Computed values

## Al3SbTe2 [P3m1]
HSE06 hybrid DFT results
calculated band gap: 1.28 eV

## Hg$_{3}$Ge$_{23}$ [Pm$\bar{3}$n, No. 223]
HSE06 hybrid DFT results
calculated band gap: 1.31 eV

## Rb2CaO2 [I-42d]
HSE06 hybrid DFT results
calculated band gap: 3.66 eV

## Sc3MoN4 [P2/c]
HSE06 hybrid DFT results
calculated band gap: 1.25 eV